| Formula | System | Theory | Remark | Harm. freq. [cm^-1] | Harmonic wavenumber after deuteration (H → D) [cm^-1] |
|---|---|---|---|---|---|
| Si(001)-(2×1):H surface (termination intact outside the sites involved) | band of the rock of BH2 bonded to Ge and Si (one mode per cell) at the reacting site after the step BH3(g) → BH2* + H* (at the two atoms of one dimer (bare Si and bare Ge)), 2.4 nm² cell | r²SCAN+rVV10 | the product may have lower forms | 567 | 425 |